Calculated properties

Compound & Case & Method & Remark & Result \\
\hline
aqueous-phase C$_8$H$_6$O$_4$ & singlet, protonated at carboxyl O ×2; ligand, in any protonation state: phthalate & B3LYP-D4/C-PCM with no outer waters & - & highest vibrational wavenumber in the harmonic approximation 3701 cm-1 \\
anatase TiO$_2$ supercell of 16 formula units with 1 Al and 1 Sb substituting for Ti & lowest arrangement found, stress-free, space group Pmm2, the ideal anatase cell's axes a ≤ b, single domain at 0 K and fixed strain & DFT-PBEsol & the same calculation in r2SCAN+rVV10 missed its lab check & directionally averaged static relative permittivity ε$_r$ 41.3; a-axis static dielectric constant 48.3; zero-frequency dielectric constant for E ∥ b 51.6; static relative permittivity along the c axis 24.1 \\
WF$_3$(OH) + F⁺ + 2e⁻ channel in the electron ionization of gas-phase WF$_4$(OH) & - & r2SCAN-D4//ωB97X-D3(BJ) & not checked against measurements & reaction threshold energy from thermochemistry at 0 K 22.60 eV \\
Si(100)-(2×1), with one H on each dimer atom & surface Si atom (bonded to H and 2 Si, and to Zn of the adsorbate; 0.1 Å above the adsorbate-free surface's top heavy atom) beside reacted ZnMe2 (split into CH3Zn (on Si) and CH3 (on Si)), coverage 0.85 per nm² & HSE06 ΔSCF on r2SCAN+rVV10 geometries & its lab check passed, but had no case like this; other products may be lower & Si 2p3/2 binding energy (referenced to the vacuum level of the adsorbate-free surface, calibrated to one measured line) 103.87 eV; E$_B$(Si 2p3/2) − E$_B$(substrate Si 2p3/2) -0.04 eV \\
SiO$_2$ layer on Si$_{0.75}$Ge$_{0.25}$(110) strained to match silicon in-plane & Si dangling bond (backed by three Si, a centre of the Pb family) near the interface, d$_{int}$ = 0.8 Å (in Si$_{0.75}$Ge$_{0.25}$, from interface #2) & TASK & one site in one model; shallow levels aren't counted & stable charge state at the VBM of Si$_{0.75}$Ge$_{0.25}$ 0.00 e; stable charge state at the CBM of Si$_{0.75}$Ge$_{0.25}$ -1 e \\
gas-phase dissociative electron attachment e⁻ + SiMe(OH)2 → Si(OH)2 + CH3⁻ & - & PBE0-D3(BJ)//ωB97X-D3(BJ) & not checked against measurements & reaction threshold energy from thermochemistry at 0 K 1.93 eV \\
Rh(CH3C(O)CHC(CH2)O)(C2H4)2 adsorbed on Rh(111) precovered with 15.9 Si per nm² & slab area 1.57 × 10⁻¹⁴ cm² per cell & rev-vdW-DF2 & this method missed its lab check on clean surfaces & formation energy relative to Rh(s), CH$_4$(g), H$_2$O(g) and H$_2$(g) 8.19 eV \\
polar orthorhombic (Pca21) ZrO2 with Ge on 3.12% of the cation sites & stress-free, one quasi-random Zr31GeO64 cell & r2SCAN+rVV10 & - & mean Z* of Ge 4.46 e; mean Z* of Zr 5.37 e; mean Z* of O -2.67 e \\